First-principles data

## film of tetragonal Ta<sub>2</sub>Si(101) on monoclinic LuNbO<sub>4</sub>(010)
r²SCAN+rVV10 results
shortest interatomic distance across the interface: 1.78 Å
interfacial dipole: 0.04 eV

## film of fcc Co(111) on cubic K<sub>2</sub>Se(111)
r²SCAN+rVV10 results
shortest interatomic distance across the interface: 2.54 Å
interfacial dipole: 4.39 eV

## film of delafossite PtCoO<sub>2</sub>(11-20) on tetragonal Zr<sub>3</sub>GeO<sub>8</sub>(101)
r²SCAN+rVV10 results
shortest interatomic distance across the interface: 1.86 Å
interfacial dipole: 0.40 eV

## film of α-V<sub>2</sub>C(110) on tetragonal Ca<sub>2</sub>ZnN<sub>2</sub>(001)
r²SCAN+rVV10 results
shortest interatomic distance across the interface: 1.81 Å
interfacial dipole: 2.09 eV

## film of B2 ErMg(110) on cubic SiGe(110)
r²SCAN+rVV10 results
shortest interatomic distance across the interface: 2.73 Å
interfacial dipole: -1.13 eV

## film of CsCl-type TbZn(100) on hexagonal CaTa<sub>4</sub>O<sub>11</sub>(11-22)
r²SCAN+rVV10 results
shortest interatomic distance across the interface: 2.14 Å
interfacial dipole: -1.02 eV

## film of cubic Ir(111) on palmierite-type Sr<sub>3</sub>V<sub>2</sub>O<sub>8</sub>(0001)
r²SCAN+rVV10 results
shortest interatomic distance across the interface: 2.21 Å
interfacial dipole: 3.77 eV

## film of tetragonal Mo<sub>2</sub>B(211) on cubic BaZrO<sub>3</sub>(100)
r²SCAN+rVV10 results
shortest interatomic distance across the interface: 2.14 Å
interfacial dipole: 1.75 eV

## film of monoclinic Hf<sub>2</sub>Te(001) on hexagonal TlInS<sub>2</sub>(10-10)
r²SCAN+rVV10 results
shortest interatomic distance across the interface: 2.49 Å
interfacial dipole: -0.18 eV

## film of orthorhombic Cr<sub>3</sub>C<sub>2</sub>(001) on monoclinic Al<sub>2</sub>O<sub>3</sub>(100)
r²SCAN+rVV10 results
shortest interatomic distance across the interface: 2.12 Å
interfacial dipole: 0.71 eV

## film of hexagonal Co(0001) on rhombohedral RbNdSe<sub>2</sub>(0001)
r²SCAN+rVV10 results
shortest interatomic distance across the interface: 3.31 Å
interfacial dipole: 2.85 eV

## film of pyrite CoS<sub>2</sub>(100) on cubic ZrOS(100)
r²SCAN+rVV10 results
shortest interatomic distance across the interface: 2.14 Å
interfacial dipole: -0.18 eV

## film of tetragonal Sn(110) on zircon-type GdVO<sub>4</sub>(110)
r²SCAN+rVV10 results
shortest interatomic distance across the interface: 2.22 Å
interfacial dipole: -0.15 eV

## film of cubic MgPd(110) on monoclinic BaBiO<sub>3</sub>(111)
r²SCAN+rVV10 results
shortest interatomic distance across the interface: 1.95 Å
interfacial dipole: -0.13 eV

## film of hexagonal MoC(10-10) on cubic Li<sub>2</sub>S(111)
r²SCAN+rVV10 results
shortest interatomic distance across the interface: 2.46 Å
interfacial dipole: 1.03 eV

## film of cubic TiW(111) [bcc (111)] on rhombohedral KNdTe<sub>2</sub>(0001)
r²SCAN+rVV10 results
shortest interatomic distance across the interface: 2.93 Å
interfacial dipole: 2.55 eV

## film of C15 ScNi<sub>2</sub>(110) on orthorhombic KAs(001)
r²SCAN+rVV10 results
shortest interatomic distance across the interface: 2.32 Å
interfacial dipole: 2.57 eV

## film of hexagonal Ta<sub>2</sub>GaC(0001) on CsCl-type ThTe(111)
r²SCAN+rVV10 results
shortest interatomic distance across the interface: 2.90 Å
work function difference (film minus the substrate): 1.62 eV

## film of pyrite-type PdAs<sub>2</sub>(111) on rhombohedral Al<sub>2</sub>O<sub>3</sub>(0001)
r²SCAN+rVV10 results
shortest interatomic distance across the interface: 2.02 Å
interfacial dipole: 0.30 eV

## Pm-3m MgAu(110) on F-43m CdTe(110)
r²SCAN+rVV10 results
shortest interatomic distance across the interface: 2.77 Å
interfacial dipole: -0.26 eV

## film of orthorhombic YSi(001) on tetragonal KAgO(110)
r²SCAN+rVV10 results
shortest interatomic distance across the interface: 2.14 Å
interfacial dipole: 1.77 eV

## Fm-3m ScAs(100) on P3121 Te(10-10)
r²SCAN+rVV10 results
shortest interatomic distance across the interface: 2.79 Å
interfacial dipole: -0.50 eV

## Fdd2 Y3Ge5(011) on F-43m ZnSe(100)
r²SCAN+rVV10 results
shortest interatomic distance across the interface: 2.56 Å
interfacial dipole: -1.51 eV

## film of α-Pt<sub>2</sub>Si(101) on chalcopyrite CuBS<sub>2</sub>(110)
r²SCAN+rVV10 results
shortest interatomic distance across the interface: 2.21 Å
interfacial dipole: 0.12 eV

## film of tetragonal HgCdTe<sub>2</sub>(001) [zincblende (100)] on chalcopyrite ZnSnSb<sub>2</sub>(100)
r²SCAN+rVV10 results
shortest interatomic distance across the interface: 2.71 Å

## film of rutile IrO<sub>2</sub>(110) on cubic NaBr(100)
r²SCAN+rVV10 results
shortest interatomic distance across the interface: 2.28 Å
interfacial dipole: 1.64 eV

## Pm-3m VRh3(100) on Pnma Cd2GeAs4(001)
r²SCAN+rVV10 results
shortest interatomic distance across the interface: 2.44 Å
interfacial dipole: 0.74 eV

## I4/mmm WSi2(110) on P63mc MgTe(10-10)
r²SCAN+rVV10 results
shortest interatomic distance across the interface: 2.74 Å
interfacial dipole: -0.29 eV

## film of cubic LaNi<sub>2</sub>(111) on trigonal TiS<sub>2</sub>(0001)
r²SCAN+rVV10 results
shortest interatomic distance across the interface: 2.71 Å
interfacial dipole: -3.17 eV

## R-3m PdCoO2(0001) on Cmc21 Al4CO4(110)
r²SCAN+rVV10 results
shortest interatomic distance across the interface: 1.80 Å
interfacial dipole: 2.26 eV

## Fm-3m Au(100) on F-43m BP(100)
r²SCAN+rVV10 results
shortest interatomic distance across the interface: 2.20 Å
interfacial dipole: -0.16 eV

## film of cubic ScAs(100) on perovskite LaRhO<sub>3</sub>(001)
r²SCAN+rVV10 results
shortest interatomic distance across the interface: 1.94 Å
interfacial dipole: 0.11 eV